Calculated properties

* free-standing (110) slab of polar orthorhombic (Pca21) ZrO2 with 8 cation layers, polar axis c, with 1 × (O replaced by 2 F) on each face per 37 Å² cell: r2SCAN+rVV10 (remark: not checked against measurements) in-plane surface stress τ in the direction of the 5.08 Å cell vector (positive in tension) -1.23 N/m, transverse surface stress (90° to the 5.08 Å cell axis, tensile > 0) 1.27 N/m, abs. shear surface stress (along the 5.08 Å cell axis) 0.01 N/m